Simulation summary

Calculations on CoSi2(111)/wurtzite AlN(000-1) coincidence interface with Si and N terminations respectively, C on a Si site (substituting for Si 2.7 Å from the interface plane, one solute atom per 1.10 nm², matched at 9:13 surface cells, rotated by 13.9°, AlN strained by 0.7% and 0.7%) with DFT (r2SCAN) (remark: not checked against measurements; an idealized interface, with no sites tried inside the AlN; may depend strongly on the coverage) yield a solute segregation energy, referenced to a substitutional site in bulk CoSi2 (negative values favour segregation) of -0.88 eV.
Calculations on gaseous Cr(CO)4(NH3) (name: amminetetracarbonylchromium) with ωB97M-V//ωB97X-D3(BJ) yield a Cr 3d contribution to the orbital occupied by the extra electron at the optimized anion geometry of 38 %, a C 2p contribution to the orbital occupied by the extra electron at the optimized anion geometry of 34 %, an O 2p contribution to the orbital occupied by the extra electron at the optimized anion geometry of 14 %, a proportion of the additional electron's orbital in the relaxed negative ion not described by the free atoms' occupied shells of 7 % and a root-mean-square (RMS) radius of the orbital occupied by the extra electron in the geometry-optimized anion of 1.9 Å.
Calculations on an ordered monolayer of the silanetriol C6H8O3Si (O-H* + R-Si(OH)3 → O-Si(OH)2R* + H2O, R = phenyl) on 4H-SiC(0001) with one OH on every top-layer Si atom (4.07 molecules per square nanometre, with 2 in the computational cell) with optB88-vdW on rev-vdW-DF2 geometries (remark: this kind of calculation missed its lab check; on the hexagonally stacked one of this polytype's two terraces; such changes were mostly too negative; the silanes aren't cross-linked; the uncoated slab has two close forms, which differ in work function) yield a work function shift ΔΦ on coating (vacuum-level step, excluding band bending) of -0.09 eV.
With LAK on r2SCAN geometries, we obtain for an O atom (bonded to 3 In and 1 Zn; 2.37 Å from the defect) at an O vacancy holding two H (charge 0; as two H on metals; the missing O was bonded to 3 In; nearest metals In at 2.1 Å, In at 2.2 Å, In at 2.2 Å, In at 3.0 Å and In at 3.4 Å) in amorphous In-Ga-Zn oxide (In:Ga:Zn = 4:1:1) (remark: such values missed their lab check; a learned potential made the glass; the sign means little, as η is near 1) a ¹⁷O quadrupole coupling constant (C_Q) of 2.34 MHz.
With DFT (r2SCAN), we obtain for an O atom (bonded to 1 In, 1 Ga and 1 Zn; 2.66 Å from the defect) at interstitial H (charge -1; as H on metal; nearest metals In at 1.8 Å, Ga at 2.2 Å, Ga at 2.5 Å, Ga at 2.7 Å and In at 2.8 Å) in amorphous In-Ga-Zn-O (In:Ga:Zn = 1:4:1) (remark: such values missed their lab check; a learned potential made the glass; usually not the lowest form at this charge; includes a lasting rearrangement of the glass) a ¹⁷O quadrupole coupling constant (C_Q) of 4.45 MHz and an EFG tensor asymmetry of 0.55.
Calculations on the gas-phase TS for protolytic formation of InI3 from In(CH3)I2 and HI with release of CH4 (singlet-state reaction) with ωB97X-D3(BJ) yield a r_In–C (breaking bond) of 2.25 Å, a Mayer bond order of the breaking In–C bond of 0.77, a r_H–I (breaking bond) of 1.81 Å, a Mayer bond order of the breaking H–I bond of 0.61, a forming In–I bond length of 2.89 Å and a Mayer bond order of the incipient In···I bond of 0.51.
Calculations on a hafnium–germanium defect pair (Hf_Al–Ge_Al) in sapphire (Al2O3) (charge +1, spin 1/2, about C3 symmetry, nucleus: O with 1 Ge at 1.83 Å and 3 Al at 1.88 to 2.05 Å, 1.83 Å from the atom with the most spin, mean of 3 alike) with r2SCAN on HSE06 geometries (remark: this charge is never the stable one) yield a nuclear quadrupole coupling constant of ¹⁷O of -3.75 MHz and a Voronoi atomic spin population ρ of 0.062 electrons.
Calculations on the HCN adsorbate on the Al3Sc(111) slab with mixed Al–Sc termination and a pre-existing N adlayer of 12.1 atoms/nm² (supercell area of 1.16 nm²) with rev-vdW-DF2 (remark: this method missed its lab check on clean surfaces; the surface itself rearranges; the layer has a lower arrangement that the search missed; may include a further rebuilding of the surface) yield an energy of adsorption (negative = exothermic) of -3.17 eV and a change in adsorption energy relative to the clean surface (positive = weaker binding) of -1.43 eV.
With RPBE on rescaled r2SCAN geometries, we obtain for the V_Ta–Ar complex in TaC in Fm-3m (remark: not checked against measurements; the small cell strains the interstitial, raising its energy) a log₁₀(N_vac/N_host) for a trapped Ar fraction of 0.5 at T = 100 °C of -80.5, a log₁₀(N_vac/N_host) for a trapped Ar fraction of 0.5 at T = 400 °C of -44.0 and a log₁₀(N_vac/N_host) for a trapped Ar fraction of 0.5 at T = 800 °C of -27.1.
Calculations on a suspended 6-cation-layer-thick membrane cut parallel to the (010) plane of polar orthorhombic HfO2 (Pmn2_1) (indexed in a 3.4 × 5.1 × 3.8 Å basis, double-sided H2O adsorption, 1 per side per 26 Å² cell) with HSE06 on r2SCAN+rVV10 geometries (remark: not checked against measurements; sensitive to the arrangement of H; the k-mesh can miss a band edge) yield an ionisation energy (mean of both faces) of 7.50 eV, a mean electron affinity of the two faces of 1.56 eV and a theoretical E_gap (counting any surface states) of 5.9 eV.
Calculations on a C atom (in C3H5O2; bonded to 3 H and C) of reacted EtCOOH (split into C3H5O2 (on Zr) and H (on O)) on pristine monoclinic ZrO2(-111) (surface coverage 0.75 nm⁻²) with r2SCAN ΔSCF on r2SCAN+rVV10 geometries (remark: its lab check passed, but had no case like this; other products may be lower) yield a C 1s BE (vs. E_vac of the adsorbate-free surface, one-point calibration to experiment) of 290.08 eV.
With BEEF-vdW on rev-vdW-DF2 geometries, we obtain for an ordered monolayer of the phosphonic acid C2H7O3P (R-PO(OH)2 → RPO3H* + ½ H2, R = ethyl) on pristine Ir(111) (5.24 molecules per square nanometre, with 1 in the computational cell) (remark: this kind of calculation missed its lab check; such changes were mostly too negative) a work function change upon coating of -2.63 eV.
With r2SCAN with HSE06 band edges, we obtain for a silver atom occupying a boron lattice site in zinc-blende BAs a zero-phonon line for hole capture in charge state -1 of 0.95 eV, a d_FC (hole capture, initial charge state -1) of 0.09 eV, an avg. phonon energy (h⁺ capture at q = -1) of 70 meV, a lower bound on the Huang–Rhys factor S for hole capture in charge state -1 of 1.2, a classical barrier for nonradiative hole capture in charge state -1 of 2.19 eV and a luminescence band width at 300 K for capture of a hole by the defect with charge -1 of 0.19 eV.
With harmonic transition-state theory on RPBE//rev-vdW-DF2, we obtain for the reaction Cu(hfac)(vtms)* → Cu(vtms)* + hfac* on Al-terminated θ-CuAl2(001) precovered with 5.5 C2H5 per nm² (1.83 nm² cell, hfac: hexafluoroacetylacetonate, vtms: vinyltrimethylsilane, SiC5H12) (remark: the surface itself rearranges; it may split as it lands; the layer rearranges into a higher form than its reference, and a lower one may exist; no saddle was found on the path; may be too fast, as any rise to the separated fragments isn't counted; the reactant is unbound in this method, so this means little) a log10 k_f(200 °C) in s⁻¹ of -29.1, a log10 k_f(300 °C) in s⁻¹ of -22.0 and a log10 k_f(400 °C) in s⁻¹ of -17.0.
Calculations on the reaction 1/3 [CuI]3(g) + BH3(g) → Cu(s) + BH2I(g) + 1/2 H2(g) with ωB97M-V with measured sublimation enthalpies (remark: this method missed its lab check) yield a heat of reaction at 298 K (ΔH) of -0.31 eV.
Calculations on the acetylacetonato complex Rh(acac)(CO) adsorbed on the (100) face of rhodium (acac: acetylacetonate) with rev-vdW-DF2 yield a shortest adsorbate-surface Rh-Rh bond length of 2.57 Å, a minimum bond length from adsorbed-species carbon to surface rhodium of 1.97 Å, a minimum bond length from adsorbed-species oxygen to surface rhodium of 2.01 Å, a length of the longest C-C bond within the adsorbed species of 1.52 Å, a d_Rh–O of the adsorbed species of 2.14 Å and a longest C-O bond length in the adsorbate of 1.36 Å.